DFT results

- ordered Hf0.5Zr0.5O2 (space group Pc), Ag(Hf) center, spin state with total moment 2 μB for defect charge +1 and 1 μB for defect charge 0, metastable form of the defect at charge 0: HSE06 hybrid DFT (remark: the same atoms are lower as another defect) mass-weighted displacement ΔQ between charge states +1 and 0 2.86 amu^½ Å, maximum atomic displacement between charge states +1 and 0 0.16 Å
- alpha-Al2O3 (space group R-3c), Ga(Al)-H(i) associate, net spin moment: 1 μB for charge 0, 0 μB for charge -1: DD-r²SCAN (remark: one charge is never the lowest (negative U)) mass-weighted displacement ΔQ between charge states 0 and -1 3.06 amu^½ Å, maximum atomic displacement between charge states 0 and -1 0.29 Å
- rutile GeO2 (space group P42/mnm), Co on Ge's site, net spin 2 μB at charge -1 and 3 μB at charge -2, in a metastable form at charge -1: HSE06 hybrid DFT (remark: a lower electronic state was found) mass-weighted displacement ΔQ between charge states -1 and -2 1.24 amu^½ Å, maximum atomic displacement between charge states -1 and -2 0.12 Å
- Ga1 N1, Mn(Ga)-S(N) associate, net spin moment: 3 μB for charge +2, 4 μB for charge +1: HSE06 hybrid DFT (remark: the pair isn't bound at some charges) mass-weighted displacement ΔQ between charge states +2 and +1 1.62 amu^½ Å, maximum atomic displacement between charge states +2 and +1 0.13 Å
- monoclinic HfO2 (space group P21/c), Ba on Hf's site next to Ta on Hf's site, net spin 1 μB at charge +2 and 0 μB at charge +1: HISS mass-weighted displacement ΔQ between charge states +2 and +1 3.74 amu^½ Å, maximum atomic displacement between charge states +2 and +1 0.21 Å
- As1 Ga1, Si(As)-V(As) associate, net spin moment: 0 μB for charge +2, 1 μB for charge +1: HSE06 hybrid DFT (remark: one charge is never the lowest (negative U)) mass-weighted displacement ΔQ between charge states +2 and +1 5.59 amu^½ Å, maximum atomic displacement between charge states +2 and +1 0.57 Å
- Al1 N1, N(i) center, net spin moment: 1 μB for charge 0, 0 μB for charge -1: HISS mass-weighted displacement ΔQ between charge states 0 and -1 3.47 amu^½ Å, maximum atomic displacement between charge states 0 and -1 0.53 Å
- alpha-quartz SiO2 (space group P3221), Ga(Si)-Zr(Si) associate, spin state with total moment 2 μB for defect charge +1 and 1 μB for defect charge 0, metastable form of the defect at charge 0: r2SCAN meta-GGA (remark: it has rearranged away from the named sites; the same atoms are lower as another defect; one charge would lose its carrier to a band) mass-weighted displacement ΔQ between charge states +1 and 0 15.08 amu^½ Å, maximum atomic displacement between charge states +1 and 0 1.38 Å
- interstitial H atom close to the interface of amorphous HfO2 with single-layer MoS2, 4.3 Å from interface 1 in a-HfO2, coordinated by 1 Hf and 1 O in the +1 charge state and by 2 Hf in the -1 charge state: HSE06+D3(BJ) (remark: one site in one model; a metastable level; its depth differs with its charge; this method missed its lab check; includes rebonding) mass-weighted displacement ΔQ between charge states 0 and -1 8.5 amu^½ Å
- Si, Zn(Si)-O(i) associate, net spin moment: 1 μB for charge -1, 0 μB for charge -2: HSE06 hybrid DFT (remark: the pair isn't bound at some charges) mass-weighted displacement ΔQ between charge states -1 and -2 4.38 amu^½ Å, maximum atomic displacement between charge states -1 and -2 0.85 Å
- β-Si3N4, Ge(Si)-P(Si) associate, net spin moment: 0 μB for charge +1, 1 μB for charge 0: r2SCAN meta-GGA (remark: one charge is never the lowest (negative U)) mass-weighted displacement ΔQ between charge states +1 and 0 2.44 amu^½ Å, maximum atomic displacement between charge states +1 and 0 0.22 Å
- indium substituting for hafnium near the interface of amorphous HfO2 on amorphous InGa3Zn2O8, site in the amorphous HfO2 film, 2.2 Å off interface 2, CN = 6 (O): HSE06 hybrid DFT (remark: one site in one model; a metastable level; involves a charge at which the stack's own anions bond to each other; this method missed its lab check; includes rebonding) mass-weighted displacement ΔQ between charge states +1 and 0 11.5 amu^½ Å
- zircon-type HfSiO4, N(O) center, net spin moment: 0 μB for charge +1, 1 μB for charge 0: DD-r²SCAN (remark: one charge is never the lowest (negative U); the same atoms are lower as another defect; the spin is unsure) mass-weighted displacement ΔQ between charge states +1 and 0 5.95 amu^½ Å, maximum atomic displacement between charge states +1 and 0 0.89 Å
- monoclinic ZrO2, N(i) center, spin state with total moment 1 μB for defect charge 0 and 0 μB for defect charge -1, metastable form of the defect at charge 0: HISS (remark: one charge is never the lowest (negative U)) mass-weighted displacement ΔQ between charge states 0 and -1 3.10 amu^½ Å, maximum atomic displacement between charge states 0 and -1 0.33 Å
- rutile TiO2 (space group P42/mnm), Tc(Ti) center, net spin moment: 3 μB for charge -2, 4 μB for charge -3: HSE06 hybrid DFT (remark: depends on the cell's size) mass-weighted displacement ΔQ between charge states -2 and -3 2.21 amu^½ Å, maximum atomic displacement between charge states -2 and -3 0.10 Å
- near-interfacial O_i defect in an a-Hf0.5Zr0.5O2/a-SiO2 stack, amorphous Hf0.5Zr0.5O2 layer, 5.8 Å away from interface 2, bonded to 2 oxygen when the charge is +2, and to 1 hafnium and 2 zirconium when it is -2: HSE06 hybrid DFT (remark: one site in one model; a metastable level; its depth differs with its charge; this method missed its lab check; includes rebonding) mass-weighted displacement ΔQ between charge states +2 and +1 21.0 amu^½ Å